{"compound": "Pd12ZnSb3", "space_group": "P4/mmm", "method": "r²SCAN", "formation enthalpy [eV/atom]": -0.38}
{"compound": "NbWMoCr", "space_group": "F-43m", "method": "r²SCAN", "formation enthalpy [eV/atom]": 0.05}
{"compound": "C6H5Cl2NaO4S", "space_group": "P21/c", "method": "r2SCAN+rVV10", "formation enthalpy [eV/atom]": -0.65}
{"compound": "LaSc2Co9", "space_group": "R-3m", "method": "r²SCAN", "formation enthalpy [eV/atom]": -0.11}
{"compound": "HfCu4Ag", "space_group": "F-43m", "method": "r²SCAN", "formation enthalpy [eV/atom]": -0.15}
{"compound": "Sc5Al2Sn", "space_group": "I4/mcm", "method": "r²SCAN", "formation enthalpy [eV/atom]": -0.49}
{"compound": "Tl2UTe3", "space_group": "C2/m", "method": "r2SCAN+rVV10", "formation enthalpy [eV/atom]": -0.70}
{"compound": "NdMo6Se8", "space_group": "R-3", "method": "r²SCAN", "formation enthalpy [eV/atom]": -0.86}
{"compound": "KEr(SeO4)2", "space_group": "P-3", "method": "r²SCAN", "formation enthalpy [eV/atom]": -1.70}
{"compound": "MnB2O4", "space_group": "C2/c", "method": "r2SCAN+U", "formation enthalpy [eV/atom]": -2.50}
{"compound": "Ag3CuF7", "space_group": "Cm", "method": "r²SCAN", "formation enthalpy [eV/atom]": -1.41}
{"compound": "Cs3CdPu2S6", "space_group": "C2/m", "method": "r2SCAN+rVV10", "formation enthalpy [eV/atom]": -1.63}
{"compound": "Sn5Te4S", "space_group": "I4/mmm", "method": "r2SCAN+rVV10", "formation enthalpy [eV/atom]": -0.28}
{"compound": "CsNa2BN2", "space_group": "I4/mmm", "method": "r²SCAN", "formation enthalpy [eV/atom]": -0.64}
{"compound": "Ni3Rh2Te8", "space_group": "C2/m", "method": "r²SCAN", "formation enthalpy [eV/atom]": -0.26}
{"compound": "Cu2In2Hf3Se8", "space_group": "C2/m", "method": "r²SCAN", "formation enthalpy [eV/atom]": -1.06}
{"compound": "Tl2NpI2Cl4", "space_group": "C2/m", "method": "r2SCAN+rVV10", "formation enthalpy [eV/atom]": -1.51}
{"compound": "CoPt6Ge", "space_group": "Fmmm", "method": "r²SCAN", "formation enthalpy [eV/atom]": -0.12}
{"compound": "Ti2TaNb8", "space_group": "C2/m", "method": "r²SCAN", "formation enthalpy [eV/atom]": 0.03}
{"compound": "Sr4Sb2N", "space_group": "I4/mmm", "method": "r2SCAN+rVV10", "formation enthalpy [eV/atom]": -1.12}
{"compound": "Sc4Ir3In", "space_group": "P4/mmm", "method": "r²SCAN", "formation enthalpy [eV/atom]": -0.91}
{"compound": "YScAl3Si2", "space_group": "Cm", "method": "r²SCAN", "formation enthalpy [eV/atom]": -0.54}
{"compound": "La5Pd2O12", "space_group": "C2/m", "method": "r²SCAN", "formation enthalpy [eV/atom]": -2.64}
{"compound": "wurtzstannite Cu2MnGeS4", "method": "r²SCAN", "formation enthalpy [eV/atom]": -0.59}
{"compound": "KNa2Ag3P2", "space_group": "R-3m", "method": "r²SCAN", "formation enthalpy [eV/atom]": -0.37}
{"compound": "Sr2PtSi2", "space_group": "C2/m", "method": "r²SCAN", "formation enthalpy [eV/atom]": -0.74}
{"compound": "TlCaPuBr6", "space_group": "P-31c", "method": "r2SCAN+U", "formation enthalpy [eV/atom]": -1.88}
{"compound": "TiAuIn", "space_group": "P63/mmc", "method": "r²SCAN", "formation enthalpy [eV/atom]": -0.34}
{"compound": "NiVTe2", "space_group": "Cmce", "method": "r2SCAN+rVV10", "formation enthalpy [eV/atom]": -0.41}
{"compound": "Ti4CAs2N", "space_group": "P-3m1", "method": "r²SCAN", "formation enthalpy [eV/atom]": -1.22}
{"compound": "Tl4Ce3InS8", "space_group": "R-3m", "method": "r2SCAN+rVV10", "formation enthalpy [eV/atom]": -1.40}
{"compound": "C16H2Br2F10N4", "space_group": "P-1", "method": "r2SCAN+rVV10", "formation enthalpy [eV/atom]": -0.61}